Computed values

trigonal W₂V₂SeTe₇ in P3m1 / DFT (r2SCAN) / magnetization M: 0.17 μB per atom
rhombohedral copper fluoride Cu₂F₃ in R3̄c, using the Ag₂F₃ cell parameters / WC / magnetization M: 0.20 μB per atom
trigonal intermetallic Co₃Ni₄Sn₄ in P3m1 / DFT-LDA / magnetization M: 0.00 μB per atom
triclinic CoSnAs₆O₁₈ in P1 / DFT (r2SCAN) / magnetization M: 0.12 μB per atom
trigonal cesium rhodium platinum fluoride Cs₄RhPtF₁₂ in P3̄m1 / HSE06+D3(BJ) / magnetization M: 0.06 μB per atom
rhombohedral nickel cobalt oxide NiCoO₂ in R3̄m, using the PtCoO₂ cell parameters / DFT (PBEsol) / magnetization M: 0.12 μB per atom
KCrAs2O7 in C2, -4.5% biaxial strain in the (001) plane, other dimensions held / DFT (PBEsol) / magnetization M: 0.27 μB per atom
monoclinic Mn₂PCl in Cm / DFT (PBE) / magnetization M: 0.00 μB per atom